First-principles data

Crystal & System & Functional & Remark & net potential-energy increase ΔEp after 93.5 fs [eV] & net potential-energy increase ΔEp after 178.2 fs [eV] & net potential-energy increase ΔEp after 262.2 fs [eV] & net potential-energy increase ΔEp after 387.8 fs [eV] & net potential-energy increase ΔEp after 471.2 fs [eV] & net potential-energy increase ΔEp after 512.7 fs [eV] \\
\hline
clean Si(100)-p(2×2) asymmetric-dimer surface after addition of 8.5 F/nm² & one impact of a neutral 25 eV Ar atom, normal incidence at 0 K, aimed 0.1 Å off the highest Si, the path missing an F 1.4 Å above the top by 0.78 Å and a top-level Si by 0.10 Å, z measured downward from the host's highest atom, negative above it & r2SCAN molecular dynamics & one trajectory, not a mean & 11.94 & 18.74 & 14.72 & 11.84 & 10.68 & 10.79 \\